{"compound": "CoMo₂Ti₃", "space_group": "P4/mmm", "method": "r²SCAN", "cell length a [Å]": 3.099, "c [Å]": 9.325, "D_calc [g cm⁻³]": 7.314, "⟨dNN⟩ [Å]": 2.675, "shortest interatomic contact [Å]": 2.641}
{"compound": "PoSr", "space_group": "Fm-3m", "system": "(001) facet, film thickness 16.9 Å", "method": "v2-sregTM", "calculated direct gap Eg,dir [eV]": 1.816}
{"compound": "BiZr", "space_group": "P4/nmm", "system": "(001) facet, film thickness 12.5 Å", "method": "PBEsol", "electronic DOS in a window of about ±0.2 eV centered on the Fermi energy [states/eV per atom]": 0.637}
{"compound": "PdRu₄Si₅", "space_group": "P4/mmm", "system": "(101) facet, film thickness 11.4 Å", "method": "HSE06", "remark": "doubtful: it includes the strain energy of another functional's geometry", "surface energy per unit area [J/m²]": 2.29}
{"compound": "GaS₄Ta₄Te₄", "space_group": "F-43m", "method": "LDA", "volume per atom [Å^3/atom]": 23.4}
{"compound": "CuNbRh₂", "space_group": "P4/mmm", "system": "neutral B interstitial (Bᵢ), 32-atom simulation cell, with respect to the elemental phases", "method": "PET-OMat-S (machine-learned potential)", "defect formation energy [eV]": 0.74}
{"compound": "CrRu2Be", "space_group": "Fm-3m", "method": "PBEsol", "volume per atom [Å^3/atom]": 11.6}
{"compound": "AuPt₂", "space_group": "I4/mmm", "system": "(110) facet, film thickness 5.9 Å", "method": "PBEsol", "electronic DOS in a window of about ±0.2 eV centered on the Fermi energy [states/eV per atom]": 1.352}
{"compound": "MgHfO3", "space_group": "R-3", "system": "(10-11) surface, 13.1 Å film", "method": "WC", "electron affinity χ [eV]": 2.33}
{"compound": "ordered Mg₀.₅Cd₀.₁₂₅Zn₀.₃₇₅O", "space_group": "Pm", "system": "neutral Zn vacancy defect (VZn) (site 3 of 3), 32-atom simulation cell, with respect to the elemental phases", "method": "HSE06", "remark": "doubtful: it includes the strain energy of another functional's geometry", "defect formation energy [eV]": 6.54}
{"compound": "HfPt₂", "space_group": "I4/mmm", "system": "(100) facet, film thickness 8.6 Å", "method": "HSE06", "remark": "doubtful: it includes the strain energy of another functional's geometry", "surface energy per unit area [J/m²]": 2.20}
{"compound": "Al₅Ti₂Zr", "space_group": "I4/mmm", "system": "substitutional Sn on the Al site (SnAl) (next to 8 Al and 4 Zr), sublattice concentration 1/25", "method": "HSE06", "remark": "doubtful: it includes the strain energy of another functional's geometry", "ΔE_sub [eV]": 0.66}
{"compound": "CsRb2Au3As2", "space_group": "R-3m", "method": "PBEsol", "remark": "doubtful", "ε(0)": 13.7}
{"compound": "AlBN₂", "space_group": "P-4m2", "system": "(100) facet, film thickness 7.0 Å", "method": "LAK", "remark": "doubtful: it includes the strain energy of another functional's geometry", "surface energy per unit area [J/m²]": 2.03}
{"compound": "MgSc₂Zr", "space_group": "P4/mmm", "system": "substitutional W on the Zr site (WZr), sublattice concentration 1/8", "method": "OFR2", "electronic DOS in a window of about ±0.4 eV centered on the Fermi energy [states/eV per atom]": 1.058}
{"compound": "AlMnNiRh", "space_group": "F-43m", "system": "(110) facet, film thickness 4.1 Å", "method": "PBEsol", "magnetic moment per atom [μB per atom]": 1.10}
{"compound": "Sc8AgGa2", "space_group": "C2/m", "system": "(110) surface, 4.4 Å film", "method": "HSE06", "remark": "doubtful: it includes the strain energy of another functional's geometry", "surface energy per unit area [J/m²]": 1.14}
{"compound": "AlSnO3", "space_group": "P-31m", "system": "(10-10) surface, 8.6 Å film", "method": "PBEsol", "electron affinity χ [eV]": 5.06}
{"compound": "Ir₅MgW₄", "space_group": "P4/mmm", "method": "PBEsol", "remark": "doubtful", "electronic DOS in a window of about ±0.4 eV centered on the Fermi energy [states/eV per atom]": 0.581}
{"compound": "Cr₅V₄", "space_group": "I4/mmm", "method": "r²SCAN+rVV10", "calculated bandgap [eV]": 0.00}
{"compound": "ordered W₀.₈Mo₀.₂C", "space_group": "P-6m2", "system": "substitutional Ti on the W site (TiW) (site 1 of 2), sublattice concentration 1/16", "method": "HSE06", "ΔE_sub [eV]": 0.38}
{"compound": "Au₄Fe", "space_group": "I4/mmm", "method": "PET-OMat-S (machine-learned potential)", "frequency of the lowest Γ-point optical mode (negative values denote imaginary frequencies) [cm^-1]": 41.68}
{"compound": "CaPt₂Y", "space_group": "P4/mmm", "system": "neutral Y antisite on the Pt site (YPt), supercell of 32 atoms", "method": "r²SCAN", "electronic DOS in a window of about ±0.4 eV centered on the Fermi energy [states/eV per atom]": 0.472}
{"compound": "S₃SeTaW", "space_group": "Pm", "system": "2D sheet, 1L nanosheet", "method": "LDA", "remark": "doubtful", "work function Φ [eV]": 5.81}